Calculated properties

At the hybrid DFT (HSE06) level, Ca on Al's site next to Ge on Al's site in α-Al2O3 (R-3c) (charge +1, spin 1/2, about C1 symmetry, nucleus: Al with 6 O at 1.84 to 1.98 Å, 1.87 Å from the atom with the most spin) shows a ²⁷Al nuclear quadrupole coupling constant (NQCC) of -1.20 MHz, an electric field gradient asymmetry parameter of 0.88, a Voronoi atomic spin population ρ of -0.004 electrons, an integrated s spin density inside the atomic PAW sphere of -0.001 electrons, a l = 1 component of the spin population in the atom's PAW sphere of -0.003 electrons and a d-orbital spin population in the atom's PAW sphere of -0.001 electrons. At the RPBE at r2SCAN's lattice level, tin at a substitutional site paired with oxygen at a substitutional site in cubic diamond (C) (charge -1, C1 symmetry, local vibrational mode: the only one, mainly a stretch of C-O) shows a ν_harm of 1478 cm⁻¹. At the HSE06 ΔSCF on r2SCAN geometries level, an O atom (neighbours Ga at 1.79 Å (which has 4 O), Zn at 1.91 Å (4 O), Zn at 1.93 Å (4 O); 2.53 Å from the defect) at interstitial H (charge -1; as H on metal; nearest metals Zn at 1.6 Å, Zn at 1.7 Å, Zn at 2.5 Å, Zn at 3.0 Å and Ga at 3.0 Å) in amorphous Ga-Zn mixed oxide with a molar Ga-to-Zn ratio of 1:5 (remark: not checked against measurements; a learned potential made the glass; usually not the lowest form at this charge; includes a lasting rearrangement of the glass; without the cell's charged background, about 0.2 eV higher per unit of positive charge) shows an O 1s core-level binding energy shift relative to the O average in the defect-free film of -0.61 eV. At the r2SCAN+rVV10 level, a surface Hf atom (bonded to 4 O, and to 5 C of the adsorbate; 0.7 Å below the adsorbate-free surface's top heavy atom) beside intact adsorbed Ru(EtCp)2 on clean monoclinic HfO2(001) surface (coverage 0.95 per nm²) (remark: the surface is metastable, as it has a lower form; partly dissociated, with a bond stretched by over 18%; a bond of the surface opens) shows a shortest Hf–O bond length of 1.93 Å, a largest bond length d(Hf–O) of 2.23 Å, a smallest r(Hf–C) to the adsorbed species of 2.47 Å and a max. Hf-C bond length (substrate-adsorbate) of 2.78 Å. According to r2SCAN ΔSCF, interstitial silver in 4H-SiC (P6_3mc, #186) (4H polytype, charge +1, atom: Ag with 6 C at 2.11 to 2.52 Å and 6 Si at 2.26 to 2.45 Å, part of the defect) (remark: such values missed their lab check, which had only other elements) has an Ag 3d core-level shift with respect to Ag_Si in the -3 charge state of 4.14 eV, an initial-state term of ΔE_B(Ag 3d) (reference: Ag on the Si site, defect charge -3) of 3.87 eV and an Ag 3d XPS shift due to final-state effects (referenced to silver substituting for silicon in the -3 charge state) of 0.27 eV. According to PBEsol ΔSCF on HSE06 geometries, an O atom (bonded to 3 Al at 1.79 to 1.82 Å; 2.6 Å from the defect's centre; 5.3 Å into the amorphous Al2O3 from the other interface) at an O vacancy with added N (charge 0; spin moment 1 μB; 5.2 Å into the amorphous Al2O3 from the interface) in a stack of amorphous Al2O3/amorphous InGa3Zn2O8 heterostructure (remark: atoms' shifts narrowly missed their lab check; one small model of the interface; includes a wider rearrangement of the stack) has a ΔE_B^initial(O 1s) vs. the same atom without the defect of 0.02 eV and a final-state (screening) contribution to the O 1s binding energy shift relative to the same atom in the defect-free structure of -0.17 eV. According to r2SCAN molecular dynamics, the recoil ejection of Ni from the surface of pristine nickel (111) surface (kick along the outward normal to the Ni atom, which has 9 Ni-Ni bonds to the surface and is outermost, 0.62 nm² cell at 0 K, one trajectory after a recoil of 6.479 eV) has a vertical rise Δz of Ni at 12.95 fs of 0.59 Å, a vertical rise Δz of Ni at 23.6 fs of 1.03 Å, a vertical rise Δz of Ni at 37.53 fs of 1.57 Å, a vertical rise Δz of Ni at 50.78 fs of 2.01 Å, a vertical rise Δz of Ni at 69.83 fs of 2.54 Å and a vertical rise Δz of Ni at 93.97 fs of 3.07 Å. At the PBEsol at r2SCAN's lattice level, Si on La's site next to a vacancy of O in hexagonal La2O3 (P-3m1) (charge +2, at a 6-fold site of O, C1 but nearly Cs symmetry) shows an average Si–O bond length over 4 bonds to the defect Si of 1.670 Å. According to RPBE//rev-vdW-DF2, the reaction PtCl2(CO)2* → PtCl2(CO)* + CO* on Si-terminated PtSi(011) (axes b < a < c) precovered with 17.7 Pt per nm² (1.58 nm² cell) (remark: the surface itself rearranges; the clean surface's value is doubtful) has a ΔE_a,app (covered − clean), with gas-phase reference states of -0.88 eV. According to transition-state theory with Eckart tunneling on ωB97M-V//ωB97X-D3(BJ), the gas-phase ligand exchange Rh(C2H4)2(acac) + AlCl3 → Rh(C2H4)2Cl + Al(acac)Cl2 (acac: acetylacetonate) (remark: not checked against measurements; overstated, as the saddle lies below the reactants; another path may be far faster) has a log10 k_HPL at 100 °C (k in cm³/molecule/s) of -10.6, a log10 k_HPL at 200 °C (k in cm³/molecule/s) of -11.6, a log10 k_HPL at 300 °C (k in cm³/molecule/s) of -12.2 and a log10 k_HPL at 400 °C (k in cm³/molecule/s) of -12.6. At the r2SCAN + Kubo-Greenwood on PBEsol geometries level, copper atoms randomly occupying ruthenium lattice sites in Ru (P6_3/mmc, #194) (12.0 per 100 lattice sites, atoms at rest, averaged over directions) shows a ρ_0 of 48.5 μΩ-cm and a residual resistivity per unit defect concentration of 4.0 μΩ cm per % of sites. At the DD-PBE0 on HSE06 geometries level, Ge on Si's site next to Mg on Si's site in α-quartz SiO2 (P3221) (charge -1, spin 1/2, about C1 symmetry, nucleus: Ge with 4 O at 1.73 to 1.74 Å, part of the defect, 1.74 Å from the atom with the most spin) (remark: HSE06, which gave the structure, may spread the hole too far) shows a C_Q(⁷³Ge) of 17.5 MHz and a Voronoi atomic spin population ρ of -0.007 electrons. According to rev-vdW-DF2, the reaction 2 Cu(s) + N2O(g) → Cu2O(s) + N2(g) (remark: not checked against measurements) has a reaction energy without zero-point or thermal corrections of -1.69 eV, a reaction free energy ΔG(T = 200 °C, p_i = 1 bar for each gas) of -1.74 eV, a reaction free energy ΔG(T = 300 °C, p_i = 1 bar for each gas) of -1.75 eV and a reaction free energy ΔG(T = 400 °C, p_i = 1 bar for each gas) of -1.75 eV. At the optB88-vdW//rev-vdW-DF2 level, the formation of SiH2Cl* and H* from SiH3Cl* on the Co/Si-terminated CoSi(100) slab with Cl preadsorbed at an areal density of 8.5 nm⁻² (1.17 nm² cell) (remark: the same calculation in rev-vdW-DF2 missed its lab check on clean surfaces' barriers; the surface itself rearranges; it binds differently on the clean surface) shows a ΔE_a,app (covered − clean), with gas-phase reference states of 1.93 eV. According to r2SCAN with a full core hole, the O atom (of those within 4 Å) whose 1s level changes most at an O vacancy (charge +2) in non-crystalline In–Ga–Zn oxide with [In]:[Ga]:[Zn] = 5:1:6 (remark: such values missed their lab check; a learned potential made the glass; some sites aren't minima in HSE06; some sites include a lasting rearrangement of the glass) has a mean O K-edge XAS centroid shift over 28 sites, relative to the same atom in the defect-free structure of -0.10 eV, a minimum signed shift among 28 sites of the O K-edge NEXAFS centroid from that of the same atom in the defect-free cell of -0.62 eV, a first-moment (centroid) shift ΔE of the O K-edge absorption versus the same atom in the defect-free host, highest of 28 sites of 0.37 eV, a 1σ spread in the O K-edge centroid shift across 28 sites of 0.25 eV, a site-averaged oxygen K-edge X-ray absorption centroid shift (3 sites bonded to 2 indium and 1 zinc atoms, each referenced to the same atom without the defect) of -0.17 eV and an O K-edge NEXAFS centroid shift from the defect-free reference at the same atom, averaged over 3 sites with 4 In nearest neighbors of -0.04 eV. At the binary-encounter-Bethe (BEB) theory on G0W0 levels//ωB97X-D3(BJ) level, gaseous Si(iPr)Cl3 (name: trichloro(isopropyl)silane) (remark: not checked against measurements) shows a total electron impact ionisation cross-section at 12 eV of 0.129 Å², a total electron impact ionisation cross-section at 15 eV of 2.32 Å², a total electron impact ionisation cross-section at 20 eV of 7.51 Å², a total electron impact ionisation cross-section at 30 eV of 14.8 Å², a total electron impact ionisation cross-section at 50 eV of 20.5 Å² and a total electron impact ionisation cross-section at 70 eV of 21.5 Å².